We ran revTPSS on Cu₂K₄AsSb [Amm2] (uniaxially strained by -2% along [100]) and found that its electron effective mass is 0.38 m0.
When SnH3BrClF [Pnma] is calculated with r2SCAN+rVV10 (remark: doubtful: the result may have an error that comes from the set-up or the analysis), the electron effective mass is 2.93 m0.
We ran SCAN+rVV10 on SiN2 [Pa-3] (+1.2% biaxial strain in the (001) plane) and found that its electron effective mass is 0.62 m0.
We ran r2SCAN on LiCsTeSe [P3m1] and found that its electron effective mass is 0.40 m0.
When Zr₂SnSrO₆ [R3] is calculated with LDA+U, the electron effective mass is 1.93 m0.
We ran r2SCAN on Sn₂ZrHfS₈ [C2/m] (+1.2% biaxial strain parallel to (001)) and found that its electron effective mass is 0.24 m0.
We ran r2SCAN on In4Al3P5As2 [R3m] and found that its electron effective mass is 0.12 m0.
We ran LDA on Os₄Si₃Ge₃ [C222] (remark: doubtful) and found that its electron effective mass is 1.73 m0.
We ran vdW-DF-cx on ScAgZrSe4 [Imma] (remark: doubtful: the gap is so narrow that the bands may be inverted) and found that its electron effective mass is 0.21 m0.
We ran HSE06 on CuCsGeF₆ [P312] and found that its electron effective mass is 0.60 m0.
We ran rVV10 on C₃H₂₀N₄O₁₀ [Fmm2] (under 4 GPa pressure) and found that its electron effective mass is 0.64 m0.
We ran PBEsol+D3(BJ)-ATM on WK₄O₅ [I4] (-1% biaxial strain parallel to (110)) (remark: doubtful) and found that its electron effective mass is 0.83 m0.
We ran r2SCAN on LuLiS₂ [R3̄m] (-3% biaxial strain parallel to (0001)) and found that its electron effective mass is 0.42 m0.
When Bi2SeO6 [Ccce] is calculated with WC, the electron effective mass is 0.48 m0.
When PbPtH₆ [R3̄m] is calculated with vdW-DF-cx, the electron effective mass is 0.36 m0.
When AuAgMg₂Se₄ [Cmmm] is calculated with MS1 (remark: doubtful: the gap is so narrow that the bands may be inverted), the electron effective mass is 0.26 m0.
When anti-Ruddlesden-Popper Sr4Sb2O [I4/mmm] is calculated with PBEsol, the electron effective mass is 0.20 m0.
We ran LDA on MgSbSe3 [R-3] and found that its electron effective mass is 0.48 m0.
When Cd₂Pb₃S₅ [R3m] is calculated with EV93, the electron effective mass is 0.31 m0.
We ran HSE06+D3 on C8H6Se2 [P21/c] (at 3 GPa) (remark: doubtful: two programs disagree under rVV10) and found that its electron effective mass is 1.64 m0.
We ran HSE06 on Ba2Y2O5 [P4/mmm] and found that its electron effective mass is 0.71 m0.
When C₁₀H₆Cl₂N₂S₂ [P1̄] is calculated with HSE06+D3(BJ), the electron effective mass is 0.90 m0.
When alpha-carbon tetrafluoride (under 3 GPa pressure) is calculated with rVV10, the electron effective mass is 0.65 m0.
We ran OFR2 on GaAl₄N₅ [I4̄m2] and found that its electron effective mass is 0.38 m0.
We ran vdW-DF3-opt1 on TiSrBaSe₄ [P2₁/m] and found that its electron effective mass is 1.31 m0.
When C10H8I2N2Pt [C2/c] (at 6 GPa) is calculated with r2SCAN (remark: doubtful), the electron effective mass is 2.46 m0.
When Ga₇P₂As₃Sb₂ [Cm] is calculated with r2SCAN, the electron effective mass is 0.06 m0.
When β-Zn2V2O7 [C2/m] (+5.4% shear strain between [010] and [100]) is calculated with HSE06 (remark: doubtful: the cells may differ in a second way, such as a distortion that only some of them made, so their differences needn't come from the stated change), the electron effective mass is 1.50 m0.
We ran LDA on Ag₂PbC₂O₆ [P3̄] (using the CaAg₂C₂O₆ cell parameters) (remark: doubtful) and found that its electron effective mass is 1.30 m0.
When C₆H₁₇BiN₂O₅ [P1̄] is calculated with HSE06+D3, the electron effective mass is 1.66 m0.
We ran SCAN+rVV10 on GeSiO₃ [P2/c] (remark: doubtful: the cell isn't fully relaxed) and found that its electron effective mass is 1.47 m0.
We ran r2SCAN on K₃SeO₄F [I4/mcm] (shear strain of +0.75% between the [100] and [001] directions) and found that its electron effective mass is 0.67 m0.